- clean (110) surface of molybdenum, reaction CF3COOH → C2OF3* + O* + H* (in which further bonds part too), 1.12 nm² supercell: rev-vdW-DF2//r²SCAN+rVV10 (remark: not checked against measurements; other bonds change too) reaction energy before product desorption, relative to the separated reactants, with the surface annealed -4.66 eV
- clean (0001) surface of ruthenium, reaction Ru(tmm)(CO)3 → Ru(tmm)(CO)3* (between the inhibitors; Ru(tmm)(CO)3 = tricarbonyl(trimethylenemethane)ruthenium) at a full inhibitor layer of benzaldehyde (bound by benzaldehyde → C7H5O* + ½ H2; 2.5 per nm²), less one molecule per cell,, 1.57 nm² supercell: rev-vdW-DF2//r²SCAN+rVV10 (remark: not checked against measurements; the inhibitors move aside, over an unknown barrier) ΔE_rxn (separated reactants → adsorbed products) -2.25 eV